gaseous Nb(NtBu)Cl2, name: (tert-butylimido)dichloroniobium
functional: ωB97M-V without VV10//ωB97X-D3(BJ)
remark: not checked against measurements
orientationally averaged static electronic polarizability: 19.6 Å^3